First-principles data

Task: estimate the DFT (PBEsol) result for Fe7Ga4Al4 (P-43m).
Answer: bulk modulus B_0 179 GPa

Task: estimate the r2SCAN meta-GGA result for La5Al12 (I-4m2).
Answer: bulk modulus B_0 68 GPa

Q: What does r2SCAN meta-GGA give for Ta2ReOs3Al2 (Pn-3m)?
A: The bulk modulus B_0 is 285 GPa.

Q: What does r2SCAN+rVV10 give for CoO(OH) (R3m)?
A: The bulk modulus B_0 is 161 GPa.

Q: What does r2SCAN+U give for Mo2Si2O7 (C2/m)?
A: The bulk modulus B_0 is 179 GPa.

Task: estimate the r2SCAN meta-GGA result for Mn3CoRu4 (P-3m1).
Answer: bulk modulus B_0 196 GPa

Q: What does DFT (PBEsol) give for Ti3Mn4Al (Im-3m)?
A: The bulk modulus B_0 is 177 GPa.

Q: What does r2SCAN meta-GGA give for Ta9Ir2Cu (P-3c1)?
A: The bulk modulus B_0 is 236 GPa.

Q: What does r2SCAN meta-GGA give for ZrTiMn2Ge2 (Pmc21)?
A: The bulk modulus B_0 is 119 GPa.

Q: What does r2SCAN meta-GGA give for Ag3GaI6 (C2)?
A: The bulk modulus B_0 is 11 GPa.

Task: estimate the r2SCAN meta-GGA result for Mo2Si (I4/mcm).
Answer: bulk modulus B_0 260 GPa

Task: estimate the r2SCAN meta-GGA result for Sc8FeRu3Cd4 (Pm-3m).
Answer: bulk modulus B_0 101 GPa

Task: estimate the r2SCAN meta-GGA result for AlPO4 (P21/c).
Answer: bulk modulus B_0 134 GPa
Measurements on AlPO4 (berlinite, P3121) find a bulk modulus of 29.3 GPa (single crystal, 298 K, adiabatic).

Q: What does r2SCAN+U give for LaCuTc2O6 (P42/nmc)?
A: The bulk modulus B_0 is 200 GPa.

Q: What does r2SCAN+rVV10 give for Rh2Se3 (Pbcn)?
A: The bulk modulus B_0 is 140 GPa.

Q: What does r2SCAN meta-GGA give for CoAl3O6 (R-3)?
A: The bulk modulus B_0 is 260 GPa.

Q: What does r2SCAN meta-GGA give for HfMnAs (Pnma)?
A: The bulk modulus B_0 is 133 GPa.

Q: What does r2SCAN+rVV10 give for Th2PTe (R-3m)?
A: The bulk modulus B_0 is 92 GPa.

Q: What does r2SCAN+U give for Cr2ReO6 (P42/mnm)?
A: The bulk modulus B_0 is 237 GPa.

Task: estimate the r2SCAN+U result for Mg3MnFe4Mo4O16 (C2/m).
Answer: bulk modulus B_0 176 GPa

Q: What does r2SCAN meta-GGA give for cubic antiperovskite Mg3AsN?
A: The bulk modulus B_0 is 95 GPa.

Q: What does r2SCAN meta-GGA give for NbAl12 (Im-3)?
A: The bulk modulus B_0 is 82 GPa.

Q: What does r2SCAN+rVV10 give for CsSrSb (P4/nmm)?
A: The bulk modulus B_0 is 17 GPa.

Q: What does r2SCAN+rVV10 give for Pr2B4O8ICl (P1)?
A: The bulk modulus B_0 is 45 GPa.